DFT results

[r²SCAN+rVV10] P42/mnm IrO2(110) on R-3c TeO3(12-32): minimum distance across the interface d_min = 1.94 Å, interface dipole = -1.65 eV
[r2SCAN] BAs (001)/Sc interface: interface energy per unit area = -2.77 J m⁻²
[r²SCAN+rVV10 with HSE06 band edges] zinc-blende AgI (110) grown on orthorhombic Ba₅Sb₄ (201), coincidence cell 2: hole barrier from AgI into Ba₅Sb₄ = -1.45 eV, electron barrier from Ba₅Sb₄ into AgI = 0.117 eV
[r²SCAN+rVV10] tetragonal TaAs (001) on a t-HfO₂ (001) substrate (remark: this method failed a lab check: work of separation): work of separation per unit area = 0.519 J m⁻²
[r²SCAN+rVV10] NaCl-type NaI (100) on a stannite-type Cu₂CdSnTe₄ (001) substrate: work of separation per unit area = 0.320 J m⁻², minimum distance across the interface d_min = 2.82 Å, interface dipole = -0.575 eV
[r²SCAN with HSE06 band edges] BAs (001)/C₄₉-TiSi₂ interface (remark: this method failed a lab check: a barrier's change between two contacts on one III–V crystal; this method failed a lab check: a barrier's change between two nitrides or other such compounds on Si or Ge): electron injection barrier = 0.670 eV, hole injection barrier = 1.09 eV
[r²SCAN+rVV10 with HSE06 band edges] cubic YZn (100)/cubic ZnS (100) Schottky contact (remark: this method failed a lab check: a barrier's change between two metals on one substrate): electron injection barrier = 1.52 eV, hole injection barrier = 1.88 eV
[r²SCAN+rVV10] Im-3m Na(110) on Fd-3m Ge(110), fit 2: minimum distance across the interface d_min = 2.89 Å, interface dipole = -1.88 eV
[r²SCAN+rVV10] β-Li₃Sb (110) on a cubic Si (110) substrate: work of separation per unit area = 1.45 J m⁻², minimum distance across the interface d_min = 2.52 Å, interface dipole = -0.997 eV
[r²SCAN+rVV10 with HSE06 band edges] rhombohedral LiPb (112̄0)/cubic CaO (100) Schottky contact (remark: this method failed a lab check: a barrier's change between two metals on one substrate): electron injection barrier = 1.53 eV, hole injection barrier = 3.78 eV
[r²SCAN+rVV10 with HSE06 band edges] monoclinic HfSe₃ (001) grown on orthorhombic CaTiO₃ (010), coincidence cell 3: hole barrier from HfSe₃ into CaTiO₃ = 1.64 eV, electron barrier from CaTiO₃ into HfSe₃ = -1.46 eV
[r2SCAN] orthorhombic ZnS (Pbam, No. 55): mass per unit volume = 4.09 g/cm^3, energy relative to the most stable decomposition products = 17 meV/atom, cohesive energy of the solid = 3.18 eV/atom; vs experimental value: ZnS (phase not stated): density 4.079 g/cm³ (300 K), cohesive energy 3.18 eV per atom (bulk 3D crystal)
[r²SCAN+rVV10] tetragonal ErHf₂Os₃ (P4/mmm, No. 123), partner: Cu(001): r2SCAN+rVV10 work of adhesion Wad with Cu(001) = 3.89 J m⁻², adhesion-to-cohesion ratio for contact with copper (001) at the r²SCAN-rVV10 level = 0.95
[r²SCAN+rVV10] Fm-3m YH2(111) on P42/nmc ZrO2(101): minimum distance across the interface d_min = 2.14 Å, interface dipole = -0.572 eV
[r²SCAN+rVV10 with HSE06 band edges] Ia-3 Lu2O3(110) on Ia-3 Y2O3(110): hole barrier from Lu₂O₃ into Y₂O₃ = 0.204 eV, electron barrier from Y₂O₃ into Lu₂O₃ = 0.241 eV
[r2SCAN] orthorhombic ZrCoNi₂Be₂ (Cmmm, No. 65): mass per unit volume = 6.96 g/cm^3, cohesive energy of the solid = 4.94 eV/atom, N(EF) = 0.366 per eV per atom